## ordered Hf0.5Ti0.5PtSe3Te (P1, no. 1)
rVV10 results
remark: doubtful: it relaxed to a cell whose proportions differ from the given one's by over 8%
E_form: -0.64 eV atom⁻¹

## InSn (I4_1/amd, no. 141)
BEEF-vdW results
remark: doubtful: it includes the strain energy of another functional's geometry
E_form: 0.04 eV atom⁻¹

## Ba3Sr2Pt (Immm, no. 71)
hybrid DFT (HSE06) results
remark: doubtful: it includes the strain energy of another functional's geometry
E_form: -0.36 eV atom⁻¹

## Ba5Cd6 (P-6m2, no. 187)
r²SCAN-L results
remark: doubtful: it includes the strain energy of another functional's geometry
E_form: -0.30 eV atom⁻¹

## AuInBi (P6_3mc, no. 186)
r²SCAN+SOC results
remark: doubtful: it includes the strain energy of another functional's geometry
E_form: -0.07 eV atom⁻¹

## Ca2PdAl3 (P6_3/mmc, no. 194)
r²SCAN+SOC results
remark: doubtful: it includes the strain energy of another functional's geometry
E_form: -0.60 eV atom⁻¹

## RhPdAs (P4/nmm)
DFT (r2SCAN) results
E_form: -0.50 eV atom⁻¹

## Ag2CuInSe4 (I-42m, no. 121)
DFT (r2SCAN) results
E_form: -0.25 eV atom⁻¹

## BaSn3O4 (P-62c, no. 190)
DFT (r2SCAN) results
E_form: -1.86 eV atom⁻¹

## Sc6Se5 (C2/m, no. 12)
DFT (PBEsol) results
E_form: -1.50 eV atom⁻¹

## NbSn2S6 (P-31m, no. 162), 2D slab, 1 layer
HSE06+D3(BJ) results
remark: doubtful: it includes the strain energy of another functional's geometry
E_form: -0.61 eV atom⁻¹

## Sn2S3 (P2_1/m, no. 11), 2D slab, 1 layer
rVV10 results
E_form: -0.38 eV atom⁻¹

## Sr4Mg3Ag (P4/mmm, no. 123)
r²SCAN+rVV10 results
E_form: -0.08 eV atom⁻¹

## Ta5NbW6 (Immm, no. 71)
hybrid DFT (HSE06) results
remark: doubtful: it includes the strain energy of another functional's geometry
E_form: -0.08 eV atom⁻¹

## Hf4GaSi (I422, no. 97)
r²SCAN+SOC results
E_form: -0.63 eV atom⁻¹

## AgCu5 (Cmmm, no. 65)
DFT-LDA results
remark: doubtful: it includes the strain energy of another functional's geometry
E_form: 0.06 eV atom⁻¹